Simulation summary

G₀W₀@r²SCAN predicts that WZnN₂ (R3m) (start: r²SCAN) has a least direct gap by G0W0 from r2SCAN of 2.23 eV and an excess of the least direct gap over the band gap by G0W0 from r2SCAN of 1.77 eV. r²SCAN gives ZnSiTeO6 (P312) a shear modulus of 75 GPa and a Young's modulus of 196 GPa. r²SCAN+rVV10 predicts that In₂ZnAs₂Te (P3m1) has a calculated band gap of 0.44 eV. r²SCAN+rVV10 predicts that the (001) surface plane of Bi₂Pd (I4/mmm) has a surface energy of 0.37 J/m². r²SCAN+rVV10 predicts that Cr₄Ba₂KP₄ (I4mm) has a volume of 24.4 Å³ per atom. HSE06 gives AgCaSrIO₆ (P2₁) a net magnetic moment of 0.00 μB per atom. r²SCAN gives RaSc2Os (P4/nmm) a density of 6.23 g/cm³ and a cohesive energy of 4.71 eV/atom. r²SCAN+rVV10 gives GeSb₂Br₂ (P3̄m1) a formation energy of -0.29 eV per atom. r²SCAN+rVV10 gives GaIn₂Te₃ (P3̄m1) a net magnetic moment of 0.00 μB per atom. PBEsol predicts that YLaO₂ (R3̄m) has a formation energy of -2.88 eV per atom. HSE06 predicts that boron carbide (B₄C) (Cm) has a calculated band gap of 3.80 eV. Measurements on B4C (R-3m) find a band gap of 2.09 eV (optical measurements). r²SCAN gives Al₇Re₈Si₉ (P4mm) a formation energy of -0.48 eV per atom.